{"compound": "iron selenide (Fe₂Se₃)", "space_group": "Cc, monoclinic", "method": "r²SCAN", "net magnetic moment [μB per atom]": 0.00}
{"compound": "MgAu₂ intermetallic", "space_group": "I4/mmm, tetragonal", "method": "r²SCAN", "net magnetic moment [μB per atom]": 0.00}
{"compound": "potassium gold selenide (KAu₃Se₂)", "space_group": "P-3m1, trigonal", "method": "HSE06", "net magnetic moment [μB per atom]": 0.00}
{"compound": "Sr2Cu9Ga8", "space_group": "R-3m", "method": "r²SCAN", "net magnetic moment [μB per atom]": 0.00}
{"compound": "MgMn₂Ni₆ intermetallic", "space_group": "Fmmm, orthorhombic", "method": "r2SCAN+rVV10", "net magnetic moment [μB per atom]": 1.20}
{"compound": "copper cobalt oxide (Cu₂CoO₄)", "space_group": "P-1, triclinic", "method": "r²SCAN", "net magnetic moment [μB per atom]": 0.00}
{"compound": "AsDy₅Ge₃", "space_group": "P6₃/mcm, hexagonal", "method": "PBE", "remark": "4f moments left out", "net magnetic moment [μB per atom]": 0.00}
{"compound": "CsTh2Se6", "space_group": "Immm", "method": "r2SCAN+rVV10", "net magnetic moment [μB per atom]": 0.00}
{"compound": "AsN₂U₂", "space_group": "P-3m1, trigonal", "method": "r²SCAN", "net magnetic moment [μB per atom]": 0.60}
{"compound": "barium iridium vanadium sulfide (Ba₂IrVS₆)", "space_group": "P-3m1, trigonal", "method": "r2SCAN+rVV10", "net magnetic moment [μB per atom]": 0.00}
{"compound": "K2SnSi", "space_group": "C2/c", "method": "r²SCAN", "net magnetic moment [μB per atom]": 0.00}
{"compound": "Ba3Co2Si2F4", "space_group": "I4/mmm", "method": "r²SCAN", "net magnetic moment [μB per atom]": 0.18}
{"compound": "hafnium iridium boride (HfIr₃B₄)", "space_group": "P6₃/m, hexagonal", "method": "PBE", "net magnetic moment [μB per atom]": 0.00}
{"compound": "Ba2Fe4Cr2O11", "space_group": "R3", "method": "r2SCAN+U", "net magnetic moment [μB per atom]": 0.00}
{"compound": "B₃FO₄", "space_group": "Pna2₁, orthorhombic", "method": "r²SCAN", "net magnetic moment [μB per atom]": 0.00}
{"compound": "LiRhAs", "space_group": "P4/nmm", "method": "r²SCAN", "net magnetic moment [μB per atom]": 0.00}
{"compound": "GdBiCuO4", "space_group": "I4mm", "method": "r2SCAN+rVV10", "net magnetic moment [μB per atom]": 0.00}
{"compound": "AsPaSi", "space_group": "I4/mmm, tetragonal", "method": "r2SCAN+rVV10", "net magnetic moment [μB per atom]": 0.00}
{"compound": "Li5Tl2", "space_group": "R-3m", "method": "r²SCAN", "net magnetic moment [μB per atom]": 0.00}
{"compound": "CaNi2Al3", "space_group": "P6/mmm", "method": "r²SCAN", "net magnetic moment [μB per atom]": 0.00}
{"compound": "TlI-type AgCl", "method": "r²SCAN", "net magnetic moment [μB per atom]": 0.00}
{"compound": "lithium barium phosphide (LiBaP)", "space_group": "P-6m2, hexagonal", "method": "r2SCAN+rVV10", "net magnetic moment [μB per atom]": 0.00}
{"compound": "Tl3BrF2", "space_group": "P21/m", "method": "HSEsol", "net magnetic moment [μB per atom]": 0.00}
{"compound": "sodium silver molybdenum oxide (NaAgMoO₄)", "space_group": "C2/c, monoclinic", "method": "r²SCAN", "net magnetic moment [μB per atom]": 0.00}